First-principles data

## Si2Cl6 adsorbed on the bare a-InGaZnO4 surface (a = amorphous), coverage 0.86 per nm², reacted: split into Si2Cl5 (on O and Zn) and Cl (on Ga), 1 Si-Cl bond opened
rev-vdW-DF2//r2SCAN+rVV10 results
remark: not checked against measurements; one small patch, and a learned potential made the glass; other products may be lower
energy change on reactive adsorption of the gas-phase molecule (negative if exothermic): -2.86 eV

## CHOH adsorbed on Rh(211) precovered with 1.7 hfac per nm², 1.78 nm² cell, hfac: hexafluoroacetylacetonate
optB88-vdW//rev-vdW-DF2 results
remark: the same calculation in rev-vdW-DF2 missed its lab check on clean surfaces; the search may have missed a lower arrangement of the layer
reaction energy to form it from the gases CH4, H2O and H2: 0.79 eV

## the reaction cyclo[C(C(C)(CH3))CHCHC(CH2)CHCH]* + O* → cyclo[C(C(C)(CH3))CHCC(CH2)CHCH]* + OH* on Ru(0001)
harmonic transition-state theory on RPBE//rev-vdW-DF2 results
log₁₀(k1/s⁻¹), forward step, per site with θ = 1 for each adsorbed reactant, T = 200 °C: -5.4
log₁₀(k1/s⁻¹), forward step, per site with θ = 1 for each adsorbed reactant, T = 300 °C: -2.1
log₁₀(k1/s⁻¹), forward step, per site with θ = 1 for each adsorbed reactant, T = 400 °C: 0.2
log10 of the backward rate constant in site⁻¹ s⁻¹ at 300 °C and unit coverages: 6.4

## BH3 adsorbate on the (0001) surface of α-quartz SiO2 with a geminal silanol coverage of 9.7 per nm², undissociated, 0.70 molecules/nm²
RPBE-D3//r2SCAN+rVV10 results
remark: the same calculation in r2SCAN+rVV10 missed its lab check; counts from the monomer, though the vapour can be largely dimers
adsorption energy (negative if bound): -0.73 eV

## MeSO3H adsorbed on Si(100)-(2×1), with one OH and one H on each dimer, and every OH on the same side of the row, coverage 0.85 per nm², reacted: split into CH4SO2 (unbound) and O (on Si), 1 S-O bond opened
rev-vdW-DF2//r2SCAN+rVV10 results
remark: not checked against measurements; other products may be lower
energy change on reactive adsorption of the gas-phase molecule (negative if exothermic): -2.45 eV

## SiC (space group P63mc, No. 186), (2,4) single Shockley-type stacking fault on (0001), 6H polytype, Zhdanov symbol read in the direction of the Si-terminated face
PBEsol on r2SCAN geometries results
electron potential energy discontinuity at the fault, positive if higher on the cation-face side: 0.000 eV

## monoclinic HfO2, Hf-site Ti (TiHf), charge -2, spin 1, about C1 symmetry, nucleus: O with 2 Hf at 1.97 to 2.04 Å and 1 Ti at 2.14 Å, 2.14 Å from the atom with the most spin
r2SCAN on HSE06 geometries results
¹⁷O quadrupole coupling constant: 0.43 MHz
spin density integrated over the atom's Voronoi cell: 0.041 electrons

## elementary step NiF* → Ni* + F* on Ni/Si-terminated NiSi(111)
harmonic transition-state theory on r2SCAN+rVV10//rev-vdW-DF2 results
remark: the same calculation in rev-vdW-DF2 missed its lab check on barriers; no saddle was found on the path
log10 of the backward rate constant in site⁻¹ s⁻¹ at 300 °C and unit coverages: 3.8

## Mo (space group Im-3m), free-standing 0.67 nm thick (110) film, 3 atomic layers, 300 K, current along [1-1-1]
PBEsol + non-self-consistent spin-orbit coupling on rescaled r2SCAN geometries results
remark: not checked against measurements
ballistic conductance per unit width for a Fermi level shift of -0.2 eV: 14.9 G₀/nm
ballistic conductance per unit width for a Fermi level shift of -0.1 eV: 14.3 G₀/nm
ballistic conductance per unit width for a Fermi level shift of +0.1 eV: 14.1 G₀/nm
ballistic conductance per unit width for a Fermi level shift of +0.2 eV: 14.6 G₀/nm

## amorphous Al2O3 surface at a coverage of 7.2 OH per nm², Ti atom (bonded to 4 I, and to 2 O of the surface) of intact adsorbed TiI4, coverage = 0.90/nm2
r2SCAN on r2SCAN+rVV10 geometries results
remark: one small patch, and a learned potential made the glass; the surface is metastable, as it has a lower form; partly dissociated, with a bond stretched by over 18%; a bond of the surface opens
Bader atomic charge q(Ti) in the electronic ground state: 1.92 e
net Bader charge of the core-ionized titanium atom, core-hole charge included: 1.59 e
number of electrons gained by the adsorbate on core-hole formation from Bader analysis, which overestimates the charge transfer: 0.36

## reaction TiF4* + SiI3* → TiF3* + SiFI3* on the Si-terminated C54-TiSi2(111) surface
RPBE//rev-vdW-DF2 results
remark: this method puts whole depositions too far uphill
surface reaction energy ΔE, each adsorbate in its own cell: 0.74 eV

## unsupported (110) slab of rutile TiO2 (space group P42/mnm) containing 6 cation layers, clean surface, 2×1 supercell
one-shot HSE06 on r2SCAN+rVV10 orbitals and geometries results
remark: not checked against measurements
surface formation energy (mean of both faces): 0.49 J/m2

## O_i near the a-SiO2/a-InGaZnO4 interface, 6.2 Å from interface 2 on the amorphous InGaZnO4 side, bonds to 1 In, 1 O, 1 Zn in charge state +2 and to 2 Ga, 1 In, 1 Zn in charge state -2
HSE results
remark: one site in one model; the glass itself may hold the carrier; includes a wider rearrangement of the stack; the defect moves or rebonds away from this site; not converged with the cell's size; its depth differs with its charge; this method missed its lab check; includes rebonding
configuration coordinate displacement ΔQ for the 0/-2 transition: 24.0 amu^½ Å